Computed values

Formula & System & Theory & Remark & Result \\
\hline
hydroxylated (0001) surface of α-quartz SiO2 with 9.7 geminal silanol groups nm⁻² & etch step (*O)2Si(OH)2 + HF(g) → (*O)SiF(OH)2 + *OH (HF breaking the Si-O back bond, with a neighbouring group of the surface as the proton's relay), surface unit cell of 1.44 nm² & r2SCAN+rVV10 & - & ΔE_ZPE for the barrier measured from the adsorbed state -0.08 eV; ZPE correction to the transition-state energy (vs. separated reactants) 0.00 eV; ZPE correction to E_ads before reaction 0.08 eV; change in zero-point energy from the separated reactants to the product 0.07 eV \\
[Cr(C3H4N2)(H2O)5]³⁺ dissolved in water & octahedral, quartet, ligand bound by 1 ring N, protonated at ring N; ligand, in any protonation state: imidazole & B3LYP-D4/C-PCM with no outer waters & - & Cr-N(ring) coordination bond length 2.004 angstrom; shortest Cr–O(water) distance 1.997 angstrom; longest Cr–water bond distance 2.028 angstrom \\
SiOCN (amorphous, 11 at% H, model formula Si40O40N18C10H14) & one NH3 molecule, at the minimum-energy site of one simulation cell, centre 2.4 Å from the closest atom of the guest-free glass, closest contact H···O = 2.04 Å & PBE0-D3(BJ) on r2SCAN+rVV10 geometries & not checked against measurements; the glass is a bond-switching model & binding energy of the dissolved species in the host (free gas as zero, negative if bound) -0.82 eV \\
non-crystalline InGaZnO4 formed by cooling at 3 kelvin per picosecond & O atom (bonded to 4 In; 2.65 Å from the defect) at an O vacancy holding one H (charge -1; as H on metal; the missing O was bonded to 2 In and 1 Zn; nearest metals Zn at 1.4 Å, Ga at 1.5 Å, In at 2.4 Å, Zn at 2.9 Å and Zn at 3.5 Å) & LAK on r2SCAN geometries & such values missed their lab check; a learned potential made the glass; metals trap two of the electrons, and in HSE06 such forms are almost never as stable as charge +1 & ¹⁷O C_Q -2.23 MHz \\
2×1-reconstructed Si(001) with rebonded SB steps, otherwise H-terminated & reaction PH2C(CH3)3(g) → PHC(CH3)3* + H* (dissociative adsorption) at two neighbouring rebonded atoms at a step's foot (bare Si and bare Si), surface cell area 4.73 nm² & HSE06-D3(BJ)//r2SCAN+rVV10 & not checked against measurements & binding energy before reaction (negative if bound) -1.86 eV; E(product) − E(separated reactants) -2.96 eV \\
SnO2 (P42/mnm) with Mo on 2.08% of the Sn sites (5.7×10²⁰ cm⁻³) & periodic array of neutral dopants, at the undoped r2SCAN lattice, no spin-orbit coupling & TASK on r2SCAN geometries & not checked against measurements & mean energy of the second-lowest minority-spin Mo d level in the conduction band (above the valence band edge) 5.09 eV; bottom of the second-lowest minority-spin Mo d level in the conduction band (above the valence band edge) 4.96 eV; top of the second-lowest minority-spin Mo d level in the conduction band (above the valence band edge) 5.23 eV; filling of the second-lowest minority-spin Mo d level in the conduction band 0.0 %; share on Mo of the second-lowest minority-spin Mo d level in the conduction band 53 % \\
the reaction NiCp2* + O* → Ni(cyclo[CCHCHCHCH])(Cp)* + OH* on Ni(111) & - & r2SCAN+rVV10//rev-vdW-DF2 & this method puts whole depositions too far uphill & reaction energy for separately adsorbed reactants and products -1.94 eV \\
gaseous AlCpMe2 & name: (cyclopentadienyl)dimethylaluminium & ωB97M-V without VV10//ωB97X-D3(BJ) & - & total dipole moment 1.04 D \\